When ZnMg2O3 (I4/mmm, tetragonal) is calculated with PBEsol, the low-frequency dielectric constant is 13.7.
We ran SevenNet-l3i5 (machine-learned potential) on ZrNbN2 (P-6m2) (+3% biaxial strain in the (0001) plane, other dimensions held) and found that its minimum optical phonon frequency ω_min at the Γ point (imaginary modes negative) is 126.6 1/cm.
When Sn2Cu3Co3 (Pmm2, orthorhombic) (-1.5% uniaxial strain along [010]) is calculated with MACE-MPA-0 (machine-learned potential), the strain energy Es is 1.195 meV/atom and the longitudinal stress in uniaxial tension (+) or compression (−) is -1.937 GPa.
When a freestanding sheet of MoSe2 is calculated with SevenNet-0 (machine-learned potential), the mean in-plane stiffness (2D Young's modulus) is 62.47 N/m.
We ran PBEsol0 on Ti2PbBaO6 (P4/mmm, tetragonal) and found that its calculated E_gap is 3.80 eV.
When Zn2Sn5O7 (C2/m, monoclinic) is calculated with WC, the calculated minimum direct band gap is 0.454 eV.
We ran PBE+U on tetragonal spinel V2CoO4 and found that its net magnetic moment μ is 0.00 μB per atom. In experiments on V2CoO4 (spinel, Fd-3m), the saturation moment per atom is 0.19 μB.
We ran PBE0@PBE on In5BN6 (P31m, trigonal) and found that its calculated minimum direct band gap is 1.841 eV.
We ran PBEsol on ordered Si1.5Ge0.5C (P3m1, trigonal) and found that its N(E) within ~0.2 eV of EF is 0.222 states/eV per atom.
We ran PBE on half-Heusler SnAuSc (F-43m, cubic) and found that its bulk modulus is 90 GPa.
When Nb2C (P-3m1, trigonal) (+0.8% biaxial strain in the (0001) plane) is calculated with r2SCAN, the N(E) within ~0.2 eV of EF is 0.349 states/eV per atom.
When Pd6LuNaO8 (Pm-3, cubic) is calculated with PBE, the ΔEf is -1.05 eV/atom.
We ran PBE on VSn3S8 (R-3m) and found that its theoretical density is 3.930 g/cm³, its mean distance to the closest neighbouring atom is 2.490 angstrom, its unit-cell edge length a is 7.473 angstrom, its cell parameter along the c axis is 17.39 angstrom and its mean distance d_avg of the 6 nearest atoms from the V site is 2.410 angstrom.
We ran PBE+U on AlFeY2O6 (Fm-3m, cubic) (at 20 GPa) and found that its highest spin magnetic moment among all atomic sites is 4.329 Bohr magnetons.
We ran MACE-MPA-0 (machine-learned potential) on ordered Cd0.25Zn0.75Se (P3m1, trigonal) and found that its ΔEf is -0.69 eV/atom.
When Al2Ga2SbAs3 (R3m, rhombohedral) (+4.5% biaxial strain in the (11-20) plane) is calculated with PBEsol, the mean atomic volume is 25.9 Å^3/atom.
We ran r2SCAN on Mo3Ti2HfN6 (P3m1, trigonal) (-1.6% biaxial strain in the (0001) plane) and found that its εzz (z normal to the (0001) plane) is 0.956 %.
When TiSiO4 (P2, monoclinic) is calculated with PBEsol (remark: doubtful), the me* is 5.23 mₑ.
When SnSrSc2O6 (R3, rhombohedral) is calculated with PBE, the ΔEf is -2.83 eV/atom.
We ran r2SCAN on a freestanding sheet of GeBi2Te4 and found that its calculated minimum direct band gap is 0.742 eV.
When a freestanding sheet of ordered In0.375Ga0.625Se is calculated with r²SCAN+D3(BJ) (remark: doubtful), the valence band maximum below the vacuum level is 6.05 eV.
When RuFe (Pm-3m, cubic) (+2% biaxial strain in the (001) plane, other dimensions held) is calculated with RPBE, the net magnetic moment μ is 0.00 μB per atom.
When ZrSi7C8 (Pm, monoclinic) is calculated with PET-OMAD-S+D3(BJ) (machine-learned potential) (remark: without LO-TO splitting), the maximum zone-center phonon frequency (no LO-TO splitting) is 895 1/cm.
When SnGaBaH (P3m1, trigonal) is calculated with PW91 (remark: doubtful: the gap is so narrow that the bands may be crossed or inverted), the calculated minimum direct band gap is 0.061 eV.